Simulation summary

A (110) slab of ScAu₂Al (Fm3̄m) (11.5-Å-thick slab) was studied in r2SCAN+D3(BJ), where its work function equals 4.02 eV.
A (110) slab of Heusler Rh₂NiSn (6.5-Å-thick slab) was studied in PET-OMat-S (machine-learned potential), where its surface energy equals 1.43 J/m².
Within MEAM (force field), Fe₇Co (I4/mmm) is found to have a lowest optical phonon at the zone centre (negative if imaginary) of 120.6 cm⁻¹.
CoPtNi₂Al₂ (P4mm) was studied in DFT-r2SCAN, where its density of states within about 0.4 eV of the Fermi level equals 0.651 states/eV per atom, its spin polarisation near the Fermi level equals -26.64 % and its largest spin moment on one atom equals 1.669 μB.